DFT results

Calculations on trigonal Li7Ir2 [P-3m1] with r²SCAN yield a net spin moment of 0.00 μB/atom. With r2SCAN+rVV10, we obtain for RbBiO2 [C2/c] a net spin moment of 0.00 μB/atom. Calculations on tetragonal BaAg2As4 [I4/mmm] with HSEsol yield a net spin moment of 0.00 μB/atom. Calculations on trigonal La2MoO6 [P31m] with r²SCAN yield a net spin moment of 0.00 μB/atom. Calculations on FeCrVO7 [P63] with r2SCAN+U yield a net spin moment of 0.00 μB/atom. With r²SCAN, we obtain for orthorhombic MnNi3Be2 [Cmmm] a net spin moment of 0.84 μB/atom. With r2SCAN0, we obtain for Cs2NaAlF6 [Fm-3m] a net spin moment of 0.00 μB/atom. Calculations on cubic Y2IrAu [Fm-3m] with GGA-PBE yield a net spin moment of 0.00 μB/atom. Calculations on rhombohedral BaLaNiRuO6 [R3] with r²SCAN yield a net spin moment of 0.00 μB/atom. With HSE, we obtain for AuAlS2 [P3m1] a net spin moment of 0.00 μB/atom. With r²SCAN, we obtain for tetragonal BaMg2Ir2 [I4/mmm] a net spin moment of 0.00 μB/atom. With r²SCAN, we obtain for tetragonal Ta3Ni2C3 [P4/nmm] a net spin moment of 0.00 μB/atom. Calculations on Lu2ZnMnO6 [P21/c] with r²SCAN yield a net spin moment of 0.30 μB/atom. Calculations on rhombohedral InVMoO7 [R3] with r²SCAN yield a net spin moment of 0.00 μB/atom. With r2SCAN+rVV10, we obtain for monoclinic RbLu2TaO6 [Cm] a net spin moment of 0.00 μB/atom. With r²SCAN, we obtain for BaBiScHfO6 [F-43m] a net spin moment of 0.00 μB/atom.